Simulation summary

## Σ11 (332)[1-10] symmetric tilt grain boundary in bcc Mo
r2SCAN meta-GGA results
shortest Mo–Mo interatomic distance: 2.53 Å